transition-state theory on ωB97M-V//r²SCAN+rVV10 predicts that the reaction O-H* + HfCl4 → O-HfCl3* + HCl at a full inhibitor layer of butyl(dimethylamino)dimethylsilane (bound by SiMe2(nBu)(NMe2) + H* → SiC6H15* + C2H7N; 2.1 per nm²), less one molecule per cell, on amorphous SiO2 with 4.1×10¹⁴ OH/cm² (cell footprint 1.45 nm², gas pressure set to 10 Pa) (remark: not checked against measurements; one patch of a glass that a learned potential made; the slab has a lower form; with estimated vibrations) has an Arrhenius parameter Ea for the rate constant from the adsorbed state at 250 °C of 0.69 eV, a base-10 logarithm of the unimolecular rate constant from the adsorbed state in s⁻¹ at 250 °C of 6.4, a log10 of the back-reaction rate constant in s⁻¹ at 250 °C of 9.1 and a base-10 logarithm of the reactive sticking coefficient, 250 °C of -1.4.